DFT results

DFT-HSE06 gives the W_Hf-La_Zr associate in ordered Hf0.5Zr0.5O2 (space group No. 7) (polar orthorhombic phase, Hf and Zr in alternate (001) planes, charge -3, spin 1, about C1 symmetry, nucleus: O with 2 Zr at 2.00 to 2.10 Å and 1 W at 2.07 Å, 2.07 Å from the atom with the most spin) a principal ¹⁷O hyperfine value (smallest in size) of 1.76 MHz, a principal ¹⁷O hyperfine value (middle in size) of -4.43 MHz, a principal ¹⁷O hyperfine value (largest in size) of -8.50 MHz and a core-polarization part of the isotropic ¹⁷O hyperfine coupling of 2.25 MHz.